Relaxed structures from a DFT study of interstitial H near the interface of nitrided SiO2 on Si0.75Ge0.25(110) strained to Si

They can include metastable forms and reference structures, such as a clean host or a free molecule. Learned potentials proposed many of the starting structures, and made any amorphous part.

A periodic cell (Ge24H5N8O68Si131, charge +1), relaxed in HSE06:
236
Lattice="10.8886 0 0 0 11.5491 0 -0.7137 -0.4219 31.6983" pbc="T T T"
Si 1.363 7.776 0.533
Si 2.521 5.645 0.697
Si 7.765 1.771 0.874
Si 7.976 5.513 0.933
Si 6.71 7.492 0.911
Si 2.839 9.541 0.878
Si 6.559 11.338 0.939
Si 7.977 9.454 1.037
Si 1.268 11.35 1.006
Si 2.357 1.892 1.09
Si 1.074 3.855 1.109
Si 6.526 3.702 1.156
Ge 10.809 7.609 2.625
Si 9.324 1.78 2.719
Si 3.787 5.724 2.748
Si 9.328 5.698 2.834
Si 3.797 1.748 2.943
Ge 5.321 7.533 2.866
Si 3.973 9.496 2.895
Si 9.362 9.515 2.906
Si 5.231 11.431 2.88
Si 10.73 11.419 2.894
Ge 5.11 3.746 3.011
Si 10.599 3.756 2.957
Si 7.956 1.807 4.679
Si 2.505 5.676 4.726
Si 1.143 7.569 4.732
Si 1.151 3.76 4.805
Si 6.637 3.755 4.84
Si 7.994 5.684 4.788
Ge 2.527 9.497 4.801
Ge 7.976 9.504 4.849
Si 6.594 11.46 4.789
Ge 2.474 1.786 4.893
Si 6.612 7.552 4.861
Si 1.1 11.41 4.859
Ge 9.288 1.788 6.687
Si 3.894 5.658 6.66
Si 9.331 5.699 6.716
Si 10.688 7.602 6.695
Ge 3.92 1.816 6.838
Si 5.293 3.766 6.76
Ge 10.704 3.761 6.768
Si 5.239 7.583 6.759
Si 3.908 9.51 6.764
Si 9.321 9.496 6.814
Si 5.287 11.411 6.759
Si 10.663 11.396 6.77
Ge 2.526 5.666 8.637
Si 1.145 7.614 8.641
Si 7.947 1.8 8.679
Si 1.162 3.714 8.731
Si 6.604 3.719 8.689
Ge 7.96 5.676 8.672
Si 6.571 7.614 8.705
Si 2.545 9.489 8.684
Si 7.965 9.505 8.733
Ge 1.157 11.431 8.716
Si 6.618 11.422 8.701
Si 2.525 1.828 8.772
Si 9.307 1.797 10.611
Si -0.186 3.687 10.644
Ge 5.231 3.74 10.639
Si 3.885 5.699 10.596
Si -0.167 7.639 10.614
Si 5.236 7.599 10.637
Si 3.846 9.474 10.642
Si -0.221 -0.116 10.671
Ge 5.225 -0.128 10.668
Si 3.837 1.81 10.704
Ge 9.373 5.67 10.655
Si 9.324 9.515 10.657
Si 7.941 1.798 12.53
Ge 2.483 5.678 12.524
Si 1.169 -0.124 12.573
Si 1.146 3.693 12.573
Si 6.596 3.696 12.586
Ge 7.936 5.669 12.631
Si 1.119 7.639 12.584
Si 6.55 7.604 12.581
Si 2.526 9.517 12.586
Ge 7.963 9.514 12.638
Si 6.582 -0.091 12.651
Si 2.522 1.786 12.652
Ge -0.179 -0.15 14.543
Ge 9.282 1.805 14.496
Si -0.239 3.75 14.459
Si 5.228 3.671 14.48
Ge 3.925 5.66 14.486
Si -0.226 7.601 14.528
Si 5.255 7.65 14.524
Si 3.895 9.56 14.511
Si 5.284 -0.115 14.633
Si 3.862 1.767 14.61
Si 9.336 5.672 14.565
Si 9.308 9.494 14.625
Si 1.099 3.732 16.347
Si 6.53 3.694 16.396
Si 2.487 5.602 16.364
Ge 1.261 7.626 16.404
Si 6.659 7.668 16.412
Si 2.575 9.6 16.443
Si 2.415 1.82 16.496
Ge 7.923 1.787 16.521
Ge 7.902 5.646 16.496
Si 1.103 -0.127 16.554
Si 8.065 9.521 16.634
Si 6.578 -0.197 16.655
Si 3.906 5.645 18.172
Si 5.205 7.568 18.196
Si 5.194 3.718 18.288
Si -0.17 3.784 18.288
Si 9.424 5.711 18.314
Si 3.739 1.784 18.424
Si 9.34 1.876 18.43
Si -0.033 7.521 18.37
Si 3.79 9.386 18.438
Si -0.245 -0.059 18.527
Si 5.067 -0.105 18.529
Si 9.466 9.405 18.602
O 0.931 3.976 19.52
O 6.297 3.986 19.526
O 3.178 5.855 19.639
O 2.737 8.911 19.637
H 8.494 1.933 19.656
O 5.932 7.467 19.672
O 0.712 0.236 19.84
O 9.049 5.943 19.934
N 0.631 7.107 19.982
O 8.617 9.101 20.004
O 5.627 0.406 20.062
N 3.159 1.425 20.1
Si 1.844 8.082 20.723
Si 1.664 1.059 20.839
Si 4.619 1.292 21.008
Si 10.272 6.353 20.953
Si 1.038 3.921 21.136
Si 5.963 4.048 21.108
Si 3.42 5.694 21.227
Si 5.889 7.144 21.242
O 4.949 2.832 21.377
O 0.9 2.347 21.498
N 5.164 5.556 21.526
Si 8.515 8.458 21.484
O 1.111 9.255 21.583
O 2.498 4.435 21.659
O 7.394 7.329 21.729
N -0.231 4.895 21.818
O 7.301 3.583 21.928
N 2.806 7.175 21.893
O 9.809 7.588 21.924
O 2.042 0.128 22.1
O 5.125 8.31 22.085
O 8.2 9.745 22.436
O 4.745 0.627 22.502
O 8.13 0.901 22.583
Si 1.714 10.234 22.701
Si 7.786 2.474 23.006
Si 3.784 8.126 22.973
O 3.068 9.547 23.269
Si 8.112 11.027 23.348
Si 10.011 4.511 23.377
O 9.178 3.088 23.551
Si 5.429 0.905 23.909
O 8.962 5.632 23.876
O 0.632 10.449 23.852
O 6.466 2.153 23.982
O 6.527 11.094 24.102
O 0.467 4.463 24.285
O 4.231 7.579 24.435
O 9.059 10.859 24.609
O 6.755 6.874 24.747
H 6.308 10.54 24.887
O 4.372 0.726 25.1
Si -0.297 10.62 25.124
Si 8.164 6.178 25.179
Si 5.321 6.998 25.485
O 0.804 6.81 25.611
Si 0.932 5.175 25.653
O 0.086 0.41 25.938
O 4.817 5.554 25.932
O 9.068 7.33 25.854
O 2.405 4.633 26.049
O -0.162 9.3 26.038
H 7.878 5.078 26.107
Si -0.345 7.718 26.359
O 5.188 10.258 26.424
Si 4.16 -0.046 26.529
O -0.225 4.753 26.702
Si 3.828 4.707 26.854
O 5.512 7.824 26.876
O 2.695 10.938 26.922
O 4.663 3.327 27.064
Si -0.395 0.8 27.438
O 9.02 0.13 27.576
Si 5.677 9.236 27.622
O 4.688 0.865 27.719
O -0.426 2.374 27.691
O 7.214 9.66 27.858
O -0.271 7.472 27.951
Si -0.167 3.92 28.07
Si 4.848 2.34 28.339
O 3.568 5.347 28.317
Si 1.932 10.699 28.365
O 0.677 0.145 28.458
O 1.505 9.173 28.627
Si 8.257 10.665 28.581
O 1.291 4.143 28.698
O 4.813 9.315 29.001
O 9.634 4.53 29.09
O 6.207 2.283 29.198
Si 0.689 7.872 29.188
O 3.642 2.74 29.305
O 9.391 9.747 29.253
Si 2.321 5.208 29.357
O 1.739 6.695 29.462
O 2.973 11.066 29.555
O 7.464 0.01 29.654
O 8.605 2.4 29.986
Si 7.273 1.53 30.198
Si 4.024 10.034 30.26
Si 9.149 3.838 30.468
H 2.696 0.998 30.73
N -0.096 8.027 30.72
Si 9.698 9.352 30.789
Si 3.438 3.114 30.868
N 2.651 4.656 30.941
O 8.103 4.806 31.221
O 3.155 9.077 31.242
O 5.022 10.884 31.186
N 2.63 1.742 31.414
O -0.495 3.492 31.407
H 5.109 7.118 31.412
O 4.889 3.352 31.505
O 8.296 8.963 31.454
O -0.534 10.666 31.478

A periodic cell (Ge24H5N8O68Si131, net moment 1 μB), relaxed in HSE06:
236
Lattice="10.8886 0 0 0 11.5491 0 -0.7137 -0.4219 31.6983" pbc="T T T"
Si 1.352 7.765 0.525
Si 2.515 5.631 0.687
Si 7.752 1.756 0.876
Si 7.961 5.498 0.931
Si 6.696 7.478 0.915
Si 2.816 9.531 0.893
Si 6.547 11.321 0.939
Si 7.966 9.438 1.041
Si 1.246 11.338 1.008
Si 2.342 1.877 1.082
Si 1.064 3.845 1.106
Si 6.511 3.685 1.158
Ge 10.797 7.593 2.62
Si 9.31 1.768 2.72
Si 3.774 5.711 2.746
Si 9.315 5.683 2.833
Si 3.787 1.733 2.937
Ge 5.308 7.521 2.87
Si 3.96 9.486 2.904
Si 9.35 9.499 2.911
Si 5.223 11.416 2.884
Si 10.714 11.407 2.898
Ge 5.098 3.734 3.014
Si 10.59 3.743 2.956
Si 7.947 1.794 4.682
Si 2.495 5.663 4.726
Si 1.131 7.554 4.73
Si 1.142 3.746 4.804
Si 6.626 3.741 4.842
Si 7.985 5.67 4.789
Ge 2.516 9.482 4.807
Si 6.585 11.447 4.793
Ge 2.466 1.772 4.89
Si 6.603 7.538 4.862
Ge 7.967 9.49 4.853
Si 1.09 11.396 4.86
Ge 9.28 1.774 6.689
Si 3.886 5.644 6.66
Si 9.324 5.684 6.716
Si 10.681 7.587 6.695
Ge 3.912 1.802 6.836
Ge 10.698 3.747 6.769
Si 5.286 3.752 6.762
Si 5.232 7.568 6.762
Si 3.9 9.495 6.768
Si 9.314 9.481 6.816
Si 5.28 11.396 6.763
Si 10.657 11.382 6.772
Ge 2.522 5.652 8.639
Si 1.14 7.599 8.641
Si 7.942 1.786 8.682
Si 1.157 3.7 8.732
Si 6.598 3.705 8.69
Ge 7.956 5.662 8.673
Si 6.566 7.599 8.706
Si 2.541 9.474 8.688
Si 7.961 9.49 8.735
Ge 1.152 11.416 8.716
Si 6.612 11.408 8.704
Si 2.521 1.814 8.774
Si 9.305 1.783 10.612
Si -0.188 3.672 10.646
Ge 5.229 3.726 10.642
Si 3.882 5.684 10.598
Si -0.168 7.625 10.615
Si 5.234 7.584 10.639
Si 3.844 9.46 10.645
Si -0.223 -0.13 10.672
Ge 5.223 -0.142 10.673
Si 3.834 1.796 10.706
Ge 9.37 5.656 10.656
Si 9.321 9.501 10.657
Si 7.943 1.783 12.533
Ge 2.484 5.664 12.527
Si 1.169 -0.137 12.573
Si 1.145 3.679 12.575
Si 6.597 3.681 12.587
Ge 7.937 5.655 12.634
Si 1.119 7.625 12.585
Si 6.549 7.59 12.581
Si 2.527 9.504 12.589
Ge 7.964 9.5 12.638
Si 6.583 -0.105 12.655
Si 2.523 1.772 12.655
Ge -0.174 -0.163 14.543
Ge 9.283 1.791 14.499
Si -0.237 3.736 14.461
Si 5.232 3.656 14.48
Ge 3.929 5.645 14.488
Si -0.222 7.587 14.531
Si 5.257 7.637 14.525
Si 3.898 9.548 14.514
Si 5.289 -0.128 14.639
Si 3.865 1.753 14.614
Si 9.338 5.659 14.566
Si 9.311 9.482 14.622
Si 1.107 3.716 16.346
Si 6.532 3.683 16.397
Si 2.495 5.586 16.366
Ge 1.273 7.611 16.4
Si 6.662 7.658 16.411
Si 2.583 9.587 16.448
Si 2.423 1.806 16.504
Ge 7.924 1.776 16.523
Ge 7.906 5.635 16.498
Si 1.108 -0.14 16.553
Si 8.071 9.509 16.628
Si 6.579 -0.21 16.666
Si 3.918 5.633 18.175
Si 5.214 7.557 18.201
Si 5.204 3.707 18.296
Si -0.162 3.771 18.287
Si 9.439 5.701 18.308
Si 3.741 1.775 18.44
Si 9.344 1.866 18.43
Si -0.012 7.507 18.369
Si 3.796 9.375 18.449
Si -0.247 -0.073 18.524
Si 5.068 -0.114 18.548
Si 9.477 9.384 18.592
O 0.942 3.974 19.509
O 6.324 3.995 19.505
H 8.492 1.924 19.649
O 3.193 5.846 19.636
O 2.737 8.902 19.635
O 5.955 7.448 19.662
O 0.717 0.23 19.82
O 9.066 5.925 19.922
N 0.649 7.096 19.975
O 8.622 9.047 19.965
O 5.62 0.396 20.069
N 3.156 1.408 20.098
Si 1.856 8.07 20.737
Si 1.659 1.047 20.838
Si 10.283 6.342 20.949
Si 4.613 1.283 21.034
Si 1.048 3.917 21.132
Si 5.994 4.032 21.098
Si 3.445 5.685 21.229
Si 5.917 7.131 21.24
O 4.95 2.838 21.313
O 0.9 2.343 21.48
N 5.189 5.544 21.513
Si 8.54 8.467 21.483
O 2.511 4.428 21.647
O 1.118 9.238 21.594
O 7.421 7.327 21.718
N -0.219 4.888 21.809
O 7.328 3.56 21.901
N 2.828 7.165 21.893
O 9.831 7.578 21.906
O 2.004 0.115 22.098
O 5.142 8.294 22.066
O 8.293 9.769 22.381
O 4.676 0.653 22.513
O 8.247 0.913 22.532
Si 1.721 10.22 22.718
Si 7.805 2.431 22.988
Si 3.815 8.128 22.973
O 3.094 9.545 23.243
Si 8.053 11.033 23.331
Si 10.01 4.509 23.371
O 9.173 3.109 23.556
Si 5.518 0.759 23.892
O 6.478 2.109 23.926
O 8.988 5.66 23.86
O 0.687 10.413 23.908
O 6.548 11.054 23.939
O 0.473 4.467 24.275
O 4.246 7.577 24.437
O 9.074 10.863 24.561
O 6.753 6.84 24.738
O 4.428 0.668 25.095
Si -0.327 10.61 25.116
Si 8.163 6.156 25.166
Si 5.331 6.99 25.491
O 0.789 6.801 25.624
Si 0.922 5.168 25.652
O 4.798 5.543 25.913
O 9.049 7.29 25.893
O 0.06 0.385 25.966
O -0.204 9.289 26.048
O 2.389 4.623 26.064
H 7.883 5.026 26.061
Si -0.365 7.712 26.366
Si 4.153 -0.066 26.513
O 5.012 10.141 26.535
H 7.652 2.649 26.571
O -0.236 4.726 26.695
Si 3.823 4.7 26.847
O 5.545 7.75 26.916
O 2.635 11.037 26.921
O 4.66 3.326 27.074
Si -0.416 0.776 27.459
O 8.991 0.129 27.611
O 4.707 0.847 27.71
O -0.427 2.354 27.721
Si 5.636 9.178 27.657
O 7.162 9.653 27.89
O -0.266 7.459 27.961
Si -0.178 3.905 28.067
Si 4.842 2.315 28.326
O 3.562 5.341 28.315
Si 1.922 10.714 28.355
O 0.639 0.123 28.505
O 1.511 9.174 28.618
Si 8.218 10.648 28.585
O 1.272 4.15 28.709
O 9.618 4.516 29.087
O 4.819 9.209 29.084
O 6.187 2.274 29.22
Si 0.7 7.875 29.18
O 3.633 2.717 29.299
O 9.356 9.726 29.259
Si 2.316 5.208 29.35
O 1.748 6.699 29.482
O 2.981 11.038 29.551
O 7.449 -0.01 29.689
O 8.591 2.385 30.005
Si 7.256 1.515 30.2
Si 4.011 9.996 30.268
Si 9.134 3.829 30.464
H 2.688 0.974 30.727
N -0.092 8.026 30.718
Si 9.685 9.337 30.784
Si 3.422 3.095 30.854
N 2.644 4.642 30.937
O 8.089 4.798 31.223
O 4.991 10.864 31.208
O 3.129 9.065 31.267
N 2.607 1.726 31.404
O -0.513 3.493 31.413
H 5.09 7.105 31.422
O 4.864 3.328 31.519
O 8.298 8.926 31.475
O -0.56 10.653 31.487

A periodic cell (Ge24H5N8O68Si131, charge -1), relaxed in HSE06:
236
Lattice="10.8886 0 0 0 11.5491 0 -0.7137 -0.4219 31.6983" pbc="T T T"
Si 1.392 7.75 0.496
Si 2.503 5.603 0.612
Si 6.757 7.458 0.928
Si 2.851 9.512 0.878
Si 7.819 1.724 0.96
Si 2.46 1.886 0.987
Si 1.07 3.779 1.015
Si 8.041 5.494 0.971
Si 6.601 11.289 0.976
Si 1.316 11.35 0.951
Si 8.03 9.418 1.052
Si 6.589 3.687 1.192
Ge -0.029 7.584 2.618
Si 3.777 5.668 2.706
Si 9.357 1.754 2.773
Ge 5.32 7.487 2.848
Si 3.831 1.719 2.909
Si 10.662 3.719 2.933
Si 9.397 5.671 2.856
Si 3.989 9.464 2.899
Si 9.421 9.493 2.91
Si 5.255 11.389 2.896
Si 10.785 11.408 2.871
Ge 5.142 3.718 3.022
Si 7.983 1.779 4.712
Si 2.537 5.646 4.714
Si 1.174 7.537 4.731
Si 1.188 3.728 4.795
Si 8.027 5.652 4.786
Si 6.633 7.516 4.838
Ge 2.554 9.465 4.808
Ge 8.005 9.474 4.835
Si 1.133 11.382 4.849
Si 6.62 11.431 4.798
Ge 2.511 1.756 4.867
Si 6.661 3.727 4.854
Ge 9.31 1.76 6.707
Si 3.921 5.632 6.652
Si 9.353 5.671 6.717
Si 5.271 7.555 6.749
Si 10.712 7.573 6.69
Ge 3.945 1.789 6.824
Si 5.318 3.741 6.767
Ge 10.73 3.733 6.756
Si 3.935 9.481 6.766
Si 9.34 9.465 6.806
Si 5.313 11.383 6.764
Si 10.686 11.366 6.758
Ge 2.548 5.643 8.628
Si 1.164 7.589 8.637
Si 7.968 1.775 8.692
Si 1.181 3.69 8.723
Si 6.622 3.694 8.696
Ge 7.981 5.65 8.671
Si 6.591 7.588 8.701
Si 2.567 9.462 8.682
Si 7.987 9.48 8.728
Ge 1.176 11.403 8.706
Si 6.637 11.397 8.706
Si 2.545 1.803 8.759
Si 9.325 1.775 10.618
Si -0.167 3.665 10.638
Ge 5.244 3.718 10.64
Si 3.897 5.678 10.592
Si -0.149 7.617 10.61
Si 5.252 7.577 10.633
Si 3.86 9.451 10.643
Si -0.202 -0.139 10.663
Si 3.848 1.788 10.697
Ge 9.389 5.648 10.653
Si 9.34 9.493 10.652
Ge 5.239 11.4 10.669
Si 7.955 1.779 12.532
Ge 2.496 5.66 12.521
Si 1.179 -0.143 12.569
Si 2.534 1.767 12.647
Si 1.156 3.674 12.571
Si 6.606 3.676 12.585
Ge 7.948 5.65 12.626
Si 1.13 7.62 12.582
Si 6.559 7.585 12.579
Si 2.538 9.498 12.585
Ge 7.973 9.496 12.629
Si 6.592 -0.108 12.652
Ge -0.172 -0.165 14.536
Ge 9.287 1.79 14.499
Si -0.233 3.736 14.454
Si 5.236 3.653 14.475
Ge 3.934 5.643 14.484
Si -0.219 7.586 14.524
Si 5.263 7.635 14.524
Si 3.903 9.546 14.511
Si 5.293 -0.13 14.633
Si 3.867 1.751 14.609
Si 9.34 5.658 14.561
Si 9.312 9.479 14.616
Si 1.104 3.719 16.342
Si 6.527 3.682 16.394
Si 2.492 5.59 16.359
Ge 1.271 7.615 16.394
Si 6.656 7.657 16.418
Si 2.58 9.591 16.441
Si 1.103 -0.139 16.548
Si 2.417 1.807 16.493
Ge 7.921 1.776 16.52
Ge 7.902 5.635 16.488
Si 8.067 9.509 16.62
Si 6.575 -0.21 16.66
Si 3.904 5.637 18.174
Si 5.199 7.563 18.208
Si 5.187 3.71 18.286
Si -0.169 3.776 18.283
Si 9.433 5.708 18.294
Si 3.723 1.775 18.433
Si 9.338 1.869 18.426
Si -0.017 7.514 18.362
Si 3.781 9.38 18.446
Si -0.256 -0.071 18.52
Si 5.056 -0.109 18.537
Si 9.468 9.387 18.584
O 0.927 3.977 19.507
O 6.304 4.013 19.49
H 8.486 1.928 19.644
O 3.172 5.839 19.63
O 2.719 8.91 19.628
O 5.915 7.473 19.679
O 0.7 0.227 19.82
O 9.046 5.947 19.898
O 8.605 9.053 19.949
O 5.61 0.409 20.049
N 0.636 7.105 19.967
N 3.135 1.398 20.086
Si 1.839 8.082 20.74
Si 1.642 1.045 20.842
Si 10.263 6.351 20.935
Si 4.596 1.288 21.02
Si 1.017 3.922 21.134
Si 5.964 4.046 21.084
Si 3.417 5.691 21.228
O 4.917 2.85 21.279
Si 5.89 7.143 21.258
O 0.879 2.345 21.47
N 5.162 5.552 21.505
Si 8.524 8.48 21.474
O 2.478 4.437 21.646
O 1.1 9.249 21.593
O 7.402 7.345 21.707
N -0.263 4.891 21.788
O 7.296 3.575 21.878
N 2.807 7.171 21.887
O 9.814 7.587 21.888
O 1.979 0.115 22.103
O 5.119 8.288 22.104
O 8.301 9.787 22.366
O 4.657 0.657 22.489
O 8.209 0.934 22.472
Si 1.698 10.222 22.735
Si 7.764 2.439 22.964
Si 3.783 8.115 23.004
O 3.067 9.538 23.25
Si 8.036 11.065 23.297
Si 9.942 4.529 23.354
O 9.122 3.122 23.534
O 8.932 5.69 23.84
Si 5.491 0.757 23.88
O 6.45 2.111 23.9
O 0.662 10.404 23.921
O 6.533 11.058 23.893
O 0.388 4.478 24.256
O 4.184 7.538 24.458
O 9.064 10.956 24.522
O 6.695 6.835 24.708
O 4.405 0.643 25.058
Si -0.364 10.645 25.118
Si 8.094 6.151 25.161
O 0.628 6.86 25.52
Si 5.289 6.949 25.509
Si 0.826 5.239 25.606
O 2.321 4.822 25.93
O 4.824 5.479 25.909
O 8.937 7.284 25.945
O 0.066 0.392 25.981
H 7.825 4.99 26.016
O -0.334 9.318 26.04
Si -0.468 7.74 26.357
O 5.008 10.165 26.542
Si 4.22 0.019 26.551
Si 3.723 4.648 26.749
O -0.274 4.758 26.698
O 4.173 3.142 26.887
O 5.535 7.761 26.901
O 2.694 11.137 26.983
Si -0.403 0.781 27.481
O 9.012 0.111 27.635
Si 5.64 9.193 27.644
O 4.903 0.926 27.651
O -0.444 2.362 27.716
O -0.251 7.476 27.935
O 7.167 9.671 27.908
H 6.243 3.272 27.985
Si -0.166 3.912 28.057
O 3.543 5.399 28.194
Si 5.039 2.455 28.267
Si 1.964 10.753 28.383
O 0.66 0.142 28.529
O 1.538 9.2 28.6
Si 8.269 10.61 28.613
O 1.299 4.138 28.656
O 9.663 4.502 29.125
Si 0.736 7.882 29.145
O 4.835 9.202 29.081
O 9.412 9.639 29.219
O 3.803 2.971 29.256
Si 2.36 5.198 29.277
O 1.755 6.685 29.436
O 3.013 11.038 29.602
O 5.826 1.758 29.718
O 7.664 -0.116 29.849
O 8.344 2.469 29.892
Si 7.225 1.379 30.319
Si 4.051 9.978 30.28
Si 9.084 3.776 30.442
H 2.936 1.019 30.704
N -0.041 8.018 30.703
Si 3.571 3.184 30.812
Si 9.733 9.32 30.763
N 2.667 4.673 30.89
O 8.175 4.831 31.268
O 3.161 9.025 31.261
O 5.042 10.78 31.261
N 2.795 1.774 31.37
O -0.61 3.254 31.392
H 5.178 7.08 31.416
O 8.363 8.907 31.49
O -0.505 10.645 31.451
O 4.91 3.557 31.621
